[BEEF-vdW on rev-vdW-DF2 geometries] bare ZrN(100), ordered monolayer of the thiol C12H26S (R-SH → RS* + ½ H2, R = dodecyl) (remark: this kind of calculation missed its lab check): packing density with the lowest energy per molecule (out of 3.18, 3.82 and 4.77) = 4.77 molecules/nm²
[G0W0@ωB97X-D3(BJ)//ωB97X-D3(BJ)] gaseous CdI2, name: cadmium diiodide (remark: not checked against measurements): binding energy of occupied level 8 (counted from the highest, with levels of like energy grouped) = 21.7 eV
[rev-vdW-DF2] HCO adsorbed on F-precovered Rh(111) with 11.9 F atoms per nm², 1.01 nm² cell (remark: an adsorbed state may be short-lived): shortest bond from adsorbate C to surface Rh = 1.98 Å, shortest bond from adsorbate O to surface Rh = 2.14 Å, C-H bond length within the adsorbate = 1.11 Å, C-O bond length within the adsorbate = 1.22 Å
[r²SCAN] PtAl2 (space group Fm-3m, no. 225), Y diffusing by the vacancy mechanism, on Al's site, paired with a vacancy of Al: Bader charge of Y (in the lowest state) = 1.76 e, magnetic moment of Y (in the lowest state) = 0 μB, relaxation volume (in the lowest state) = 6.7 Å³, shortest Y-Pt distance (in the lowest state) = 2.67 Å, shortest Y-Al distance (in the lowest state) = 3.13 Å
[r²SCAN] non-crystalline Ga-Zn oxide of metal composition Ga:Zn = 1:5, 16 O atoms (those within 4 Å of the defect) at an O vacancy with one H 2.8 Å away (charge -1; as H on metal; the missing O was bonded to 1 Ga and 2 Zn; the metals nearest to the vacant site are Zn at 1.5 Å, Ga at 1.6 Å, Zn at 1.9 Å, Zn at 3.2 Å and Zn at 3.5 Å) (remark: not checked against measurements; a learned potential made the glass; metals trap two of the electrons, and in HSE06 such forms are almost never as stable as charge +1; without the cell's charged background, about 0.2 eV higher per unit of positive charge): mean initial-state O 1s binding-energy shift (relative to the same atoms without the defect) = -0.07 eV
[r²SCAN] rutile-phase GeO2 (space group P42/mnm) with 6.25% of the Ge atoms replaced by Hf (2.2×10²¹ cm⁻³), periodic array of neutral dopants, at the undoped r2SCAN lattice, no spin-orbit coupling (remark: the same calculation in HSE06 missed its lab check): computed change in the band gap on doping (between the host-like band edges) = 0.316 eV
[r²SCAN] bixbyite In2O3 (space group Ia-3), Mo on In's site next to interstitial O, charge +1, on the In site with 6 O at 2.13 to 2.23 Å, atom: O with 1 Mo at 1.80 Å, 2 In at 2.22 to 2.35 Å and 1 O at 2.32 Å, part of the defect: Bader charge of O (ground state) = -1.01 e, change in the Bader charge of O (from the perfect crystal) = 0.28 e
[r2SCAN on HSE06 geometries] 4H-SiC, Si-site vanadium complexed with Si-site Mg, 4H polytype, charge -2, spin 1/2, on the quasi-cubic site of Si and the quasi-cubic site of Si, about C1 symmetry, nucleus: V with 4 C at 1.85 to 2.01 Å, part of the defect and with the most spin (remark: transition-metal guests' couplings missed their lab check; the orbital term is left out, and may be large): isotropic ⁵¹V hyperfine coupling a = -17.5 MHz, axial ⁵¹V hyperfine coupling b (A∥ = a + 2b) = -79.3 MHz
[G0W0@ωB97X-D3(BJ)//ωB97X-D3(BJ)] gaseous SiH2FCl, name: chlorofluorosilane: binding energy of occupied level 1 (counted from the highest, with levels of like energy grouped) = 12.2 eV, binding energy of occupied level 2 (counted from the highest, with levels of like energy grouped) = 12.7 eV, binding energy of occupied level 3 (counted from the highest, with levels of like energy grouped) = 13.9 eV, binding energy of occupied level 4 (counted from the highest, with levels of like energy grouped) = 16.6 eV, binding energy of occupied level 5 (counted from the highest, with levels of like energy grouped) = 16.7 eV, binding energy of occupied level 6 (counted from the highest, with levels of like energy grouped) = 19.5 eV
[ωB97M-V/SMD//B3LYP-D4] aqueous-phase scission of the tantalum–oxygen bond in TaO(OH)2-OTaO(OH)2 (a molecular model for Ta2O5) by the OH⁻ ion, no further explicit waters, etchant at 1 mol/L, hydrolysis (remark: this method missed its lab check; the change with temperature is unreliable; rough, as its top isn't a saddle; the metal has fewer neighbors than in many solids, so may react far more easily than its film; the metal may hold too few waters; with so few waters the barrier may be far off; ωB97M-V's barriers on metals are below measured ones; forms with a further bridge, which can be much lower, were left out): Gibbs energy barrier at 80 °C (largest rise from the reactants or any minimum reached first) = 70.1 kJ/mol, log10 of the Eyring rate per bond in s⁻¹ (80 °C, 1 mol/L of etchant) = 2.5
[r2SCAN+rVV10] bare Ta(110), surface Ta atom (bonded to 2 H and 10 Ta; level with the adsorbate-free surface's top heavy atom; one of 2 alike) beside reacted GeH4 (split into GeH (on Ta) and 3 × H (on Ta)), coverage 0.81 per nm² (remark: other products may be lower): shortest bond length Ta-H = 2.00 Å, longest bond length Ta-H = 2.02 Å, shortest bond length Ta-Ta = 2.80 Å, longest bond length Ta-Ta = 3.30 Å
[r²SCAN] ZnSe (space group F-43m), cleavage on the (111) plane, cut between atomic planes 2.45 Å apart, with Zn outermost on one side and Se on the other: rigid separation energy (at a rigid opening of 1.4 Å) = 1.574 J/m², rigid separation energy (at a rigid opening of 1.9 Å) = 1.963 J/m², rigid separation energy (at a rigid opening of 2.6 Å) = 2.250 J/m², rigid separation energy (at a rigid opening of 3.6 Å) = 2.433 J/m²
[r2SCAN-D4/SMD//B3LYP-D4] the aqueous oxidation of the Si-C bond of Si(OH)F2-CH2SiH3 (a cluster model of SiC or SiCO) by H2O2 with F⁻, 3 further explicit waters, etchant at 1 mol/L, its parts already together, multistep oxidation (remark: this method missed its lab check): Gibbs energy of the product complex relative to the separated reactants (25 °C) = -321.2 kJ/mol
[r²SCAN] TiAl (space group P4/mmm, no. 123), self-supporting film (orientation (111), thickness 1.85 nm), indices of the four-atom cell, 8 atomic layers (remark: a lower magnetic state may have been missed; magnetic here, unlike the bulk, perhaps spuriously; functionals differ widely on its moments): largest atomic magnetic moment = 1.13 μB, lowest atomic magnetic moment (negative if opposed to the largest) = -0.70 μB, net sum of the atomic magnetic moments (per 16-atom cell) = 1.82 μB
[ωB97M-V//ωB97X-D3(BJ)] gas-phase protolysis YCp3 + CH3OH → Y(CH3O)Cp2 + CpH (remark: this method missed its lab check on activation energies; the saddle lies below the separated products): activation enthalpy at 298 K (from separated reactants, singlet path) = 4.2 kJ/mol
[HSE06-D3(BJ)//r2SCAN+rVV10 with a ωB97M-V cluster correction] α-cristobalite SiO2(101) at a hydroxyl coverage of 4.9 nm⁻² (one OH per silanol Si), reaction O-SiH2(NHtBu)* + MeOH → O-SiH2(OMe)* + tBuNH2 (co-reactant's ligand exchange; following O-H* + SiH2(NHtBu)2 → O-SiH2(NHtBu)* + tBuNH2; the grafted Si is bonded to one O of the surface), 1.63 nm² cell (remark: not checked against measurements): adsorption energy before reaction (negative if bound) = -0.82 eV, reaction energy (from the separated reactants to the separated products) = -0.13 eV